With r2SCAN + spin-orbit coupling, we obtain for positive charge carriers (holes) in ordered Sr₀.₇₅Ca₀.₂₅F₂ (I4/mmm, no. 139) a thermoelectric power at 900 K and a carrier density of 1e+18 cm⁻³ of 958 μV K⁻¹, a thermoelectric power at 900 K and a carrier density of 1e+19 cm⁻³ of 760 μV K⁻¹, a thermoelectric power at 900 K and a carrier density of 1e+20 cm⁻³ of 562 μV K⁻¹ and a thermoelectric power at 900 K and a carrier density of 1e+21 cm⁻³ of 364 μV K⁻¹.

With r2SCAN, we obtain for Al3 Ir1 (P6₃/mmc, no. 194) (at 600 K) (remark: metallic, and in good metals electrons carry most of the heat; by r2SCAN, their part is 28 W/(m K) at 300 K; the lattice part leaves out scattering by electrons, so may be too high) a κL of 2.6 W/m·K, a lattice thermal conductivity κl in the absence of isotopic disorder of 2.6 W/m·K, a phonon thermal conductivity for a grain size of 100 nm of 2.3 W/m·K, a lattice component of thermal diffusivity of 1.0 mm²/s, a CV/V of 2.62 MJ/(m³ K) and a heat-capacity-weighted anharmonic phonon linewidth as a percentage of frequency of 5.9.

With r2SCAN+rVV10, we obtain for Cd1 Cs1 Gd1 Te3 (Cmcm, no. 63) (at 300 K) a grain-interior phonon thermal conductivity parallel to a at 100 nm grain size of 1.2 W/m·K, a b-axis lattice thermal conductivity of a single 100 nm grain of 0.36 W/m·K and a c-axis κph within one 100 nm crystallite of 0.87 W/m·K.

With r2SCAN, we obtain for P4 Sr3 Zn2 (C2/m, no. 12) a vibrational Helmholtz free energy at 50 K of 32 meV per atom, a vibrational Helmholtz free energy at 100 K of 28 meV per atom, a vibrational Helmholtz free energy at 200 K of 9 meV per atom, a vibrational Helmholtz free energy at 298 K of -20 meV per atom, a vibrational Helmholtz free energy at 600 K of -154 meV per atom and a vibrational Helmholtz free energy at 1000 K of -389 meV per atom.

Calculations on Ge1 Si1 Ti1 (Cmcm, no. 63) with r2SCAN yield a highest phonon energy ħω_max of 47 meV.

Calculations on Sr3GeTe4 (Pmn21) with r2SCAN+rVV10 yield a mean phonon frequency ⟨ω⟩ for Sr atoms of 108 cm⁻¹, a mean phonon frequency ⟨ω⟩ for Ge atoms of 102 cm⁻¹ and a mean phonon frequency ⟨ω⟩ for Te atoms of 88 cm⁻¹.

With HSE06 + spin-orbit coupling, we obtain for electrons in LaYS2F2 (P4mm) a thermoelectric power at 900 K and a carrier density of 1e+18 cm⁻³ of -537 μV K⁻¹, a thermoelectric power at 900 K and a carrier density of 1e+19 cm⁻³ of -340 μV K⁻¹ and a thermoelectric power at 900 K and a carrier density of 1e+20 cm⁻³ of -157 μV K⁻¹.

With r2SCAN, we obtain for N2 Pt1 Sr2 (I4/mmm, no. 139) (remark: may be too low, without LO-TO splitting) an ω_max of 743 cm⁻¹.